First-principles data

Crystal	System	Theory	Remark	Result
an O vacancy near the interface of SiO2 on the polar faces of 4H-SiC	3.5 Å into the amorphous SiO2 from interface 1, the Si face, (0001), of 4H-SiC against SiO2, total charge 0, reaction: Si-Si + a free H atom → Si• + H-Si, or a bridge of H	r2SCAN+rVV10	one path at one site in one model; not checked against measurements	energy of the transition state relative to the neutral site alone and a free H atom 0.16 eV
GeO2/Ge(001) interface with a nearby oxygen vacancy	5.1 Å into the amorphous GeO2 from interface 2, total charge 0, reaction: Ge-Ge + a free H atom → Ge• + H-Ge, or a bridge of H	LC-ωPBE	one path at one site in one model; not checked against measurements	energy of the transition state relative to the neutral site alone and a free H atom 0.05 eV; energy of the final state relative to the neutral site alone and a free H atom -2.32 eV